First-principles data

Calculations on Y on Hf's site next to interstitial H in monoclinic HfO2 in P21/c (charge +1, spin 1/2, about C1 symmetry, nucleus: H with 1 O at 0.98 Å and 1 Hf at 2.35 Å, part of the defect, 2.82 Å from the atom with the most spin) with r²SCAN on HSE06 geometries yield an isotropic component of the ¹H hyperfine tensor of -0.66 MHz, a ¹H anisotropic hyperfine constant b (A∥ = a + 2b) of 2.37 MHz and an atomic spin population (Voronoi partitioning) of -0.001 electrons.
Calculations on N_O near the a-Al2O3/a-InGaZnO4 interface (at a depth of 5.2 Å in amorphous Al2O3 from interface 2, 3-fold coordinated by Al) with TASK (remark: one site in one model; a metastable level in HSE06; a nearby site is lower; a lower state of another sort isn't counted; includes a wider rearrangement of the stack; not converged with the cell's size; an unsure charge correction; the same calculation in HSE06 missed its lab check) yield a thermodynamic charge-state transition energy (+4/+3) measured from the valence band top of amorphous InGaZnO4 of 2.32 eV.
Calculations on the reaction N-H* + Ni(iPr-amd)2 → N-Ni(iPr-amd)* + HiPr-amd (first ligand exchange; iPr-amd = N,N'-diisopropylacetamidinato) on β-Si3N4(0001) surface with 6.0 NH2/nm² and 6.0 NH/nm² (periodic surface cell, 1.50 nm²) with r²SCAN+rVV10 yield a TS distance between the H and N atoms that become bonded of 1.27 Å, a TS distance between the Ni and N atoms that become bonded of 2.19 Å, a TS bond length of the N–H bond that is cleaved of 1.32 Å, a TS bond length of the shorter of the two Ni–N bonds that are cleaved of 2.05 Å, a transition-state interatomic distance of the Ni–N bond broken in the reaction, larger of two values of 3.05 Å and a lower limit of the transition-state imaginary frequency of 992 1/cm.
Calculations on CF2 adsorbate on GaN(0001) with H atop three out of four surface Ga atoms (molecularly adsorbed at 0.95 per nm²) with r²SCAN+rVV10 (remark: the slab has an unscreened polarization field; at best metastable, as a reacted form is lower in r2SCAN+rVV10) yield a shortest interfacial C-Ga bond, adsorbate C to substrate Ga of 2.17 Å and a maximum adsorption-induced C–F bond length change of -0.035 Å.
Calculations on atomic B on the Si-terminated C49-TiSi2(021) surface (axes a < c < b, 1.2 B atoms/nm², most stable site) with r²SCAN+rVV10 on rescaled rev-vdW-DF2 geometries (remark: the same calculation in rev-vdW-DF2 missed its lab check on pure metals; the real surface would probably be partly covered by its own adatoms) yield a boron adsorption energy ΔE_ads referenced to BH3(g) − 3/2 H2(g) (negative values are exothermic) of -0.79 eV.
Calculations on the recoil ejection of SiBr from the surface of p(2×2)-reconstructed Si(100) slab (initially adsorbate-free, tilted dimers) with HBr added at an areal density of 1.7 nm⁻² (recoil: 18.89 eV to whole SiBr, direction: outward normal, Si-Si bonds to surface: 3, depth of group's Si below highest atom: 2.08 Å, cell: 1.18 nm², temperature: 0 K, one trajectory) with r²SCAN molecular dynamics yield a potential energy gain after 9.06 fs of 0.92 eV, a potential energy gain after 18.48 fs of 2.65 eV, a potential energy gain after 28.14 fs of 4.29 eV, a potential energy gain after 38.13 fs of 5.46 eV, a potential energy gain after 50.23 fs of 6.38 eV and a potential energy gain after 61.07 fs of 7.25 eV.
Calculations on a C atom (in C7H11NZr; bonded to H, 2 C and Zr; one of 5 alike) of the adsorbed product of the step O-H* + O-Zr(C5H5)(NMe2)2* → (O)2Zr(C5H5)(NMe2)* + HNMe2 (earlier: ZrCp(NMe2)3 binds at O-H and loses NMe2 as HNMe2) on hydroxylated h-La2O3(0001) with 10.0 OH nm⁻² (adsorbed at an areal density of 0.83/nm²) with r²SCAN on r²SCAN+rVV10 geometries (remark: one of several forms of this termination; the surface is metastable, as it has a lower form; the product may have lower forms) yield a ground-state Bader charge of C of -0.12 e and an initial-state ΔBE(C 1s) range across like atoms (max − min) of 0.13 eV.
With HSE06-D3(BJ)//r²SCAN+rVV10, we obtain for the reaction Ni(NMe3)* + NMe3(g) → Ni(NMe3)2* at the added Ni atom (originally bonded to 4 Cl) on (10-14) surface of NiCl2 with one extra NiCl2 unit (1.44 nm^2 surface supercell) (remark: not checked against measurements) a reaction energy ΔE for taking up the ligand of -0.76 eV.
With r²SCAN with a full core hole, we obtain for an O atom (neighbours Zn at 1.93 Å (which has 4 O), Zn at 1.96 Å (4 O), Zn at 2.06 Å (5 O), Zn at 2.07 Å (5 O)) in amorphous Ga-Zn-O with Ga:Zn = 1:5 (undefected host, quenched structure no. 2, broadening width 1 eV, energies corrected to reproduce the experimental peak in ZnO) (remark: such values missed their lab check; a learned potential made the glass) a leading-edge position of the O K-edge XAS at σ_abs = 0.25 Mb of 531.62 eV, an E_centroid (O K-edge XAS, 528–548 eV) of 538.77 eV, an E_peak (O K-edge XAS, peak 1 of 4) of 533.6 eV, an energy position of oxygen K-edge XANES peak 2 of 4 of 537.1 eV, an O K-edge XANES peak position (peak 3 of 4) of 540.6 eV and a photon energy of the 4th of 4 absorption maxima at the oxygen K edge of 543.0 eV.
Calculations on a Zn atom (bonded to 4 O at 1.92 to 2.04 Å) in amorphous In-Zn-O with In:Zn = 1:5 (defect-free quenched configuration #5) with r²SCAN with semicore states (remark: such values missed their lab check; a learned potential made the glass) yield a ⁶⁷Zn quadrupole coupling constant (C_Q) of 24.2 MHz.
Calculations on an N atom (bonded to H and 2 Si) of gaseous disilazane (molecule in isolation) with CCSD(T) with a fixed core hole on r²SCAN+rVV10 geometries yield a N 1s core-level shift with respect to N bound to 3 H atoms in gaseous NH3 of -1.22 eV.
Calculations on the band of the bend of IrH bonded to 9 Ir (the lower in wavenumber of 2 such; one mode per cell) at the reacting site after the step H2O → OH* + H* (H2O dissociates at a bond to H) on clean Ir(111) (supercell cross-section 1.0 nm²) with rev-vdW-DF2 (remark: such values missed their lab check in r2SCAN+rVV10; the product may have lower forms) yield a harmonic wavenumber of 381 1/cm.
With RPBE, we obtain for W diffusion along the Σ5 (001) twist grain boundary in fcc Rh (remark: the same calculation in r2SCAN missed its lab check) an Em(W_Rh–V_Rh) along [310] of 0.91 eV, an Em(W_Rh–V_Rh) along [-130] of 0.88 eV, an Em of the W interstitial/interstitialcy along [310] of 0.90 eV and an Em of the W interstitial/interstitialcy along [-130] of 0.92 eV.
Calculations on Cd on Si's site in TiSi in Pnma with RPBE on r²SCAN geometries (remark: not checked against measurements) yield a Cd impurity formation energy, referenced to bulk Cd and bulk Si of 2.62 eV.
Calculations on an O atom (bonded to 1 H at 1.00 Å, 2 In at 2.18 to 2.30 Å and 1 Al at 2.23 Å; bonded to the added H and Al; 6.7 Å into the amorphous In3GaZn2O8 from the interface) at Al on In's site with added H (charge +1; 6.9 Å into the amorphous In3GaZn2O8 from the interface) in a stack of a-Al2O3 on a-In3GaZn2O8 with PBEsol ΔSCF on HSE06 geometries (remark: atoms' shifts narrowly missed their lab check; one small model of the interface) yield a core-level shift (CLS) of O 1s from its mean binding energy inside the pristine (defect-free) amorphous In3GaZn2O8 of 1.35 eV, an initial-state component of the O 1s binding-energy shift, referenced to the average peak position inside the pristine a-In3GaZn2O8 of 0.82 eV and a core-hole relaxation contribution to the O 1s chemical shift vs. the defect-free a-In3GaZn2O8 interior average of 0.53 eV.
With HSE06, we obtain for Sr(Al) in GaAl3P4 in P-43m, cubic (atomically ordered alloy, each species in equilibrium with its pure elemental phase) (remark: not checked against measurements) a formation energy with the Fermi level at midgap of 2.08 eV, an energetically most favorable charge state, Fermi level halfway between VBM and CBM of -1 e, a ΔEf(q = +1) with the Fermi energy at the VBM of 2.36 eV, a ΔEf(q = 0) with the Fermi energy at the VBM of 2.55 eV and a ΔEf(q = -1) with the Fermi energy at the VBM of 3.23 eV.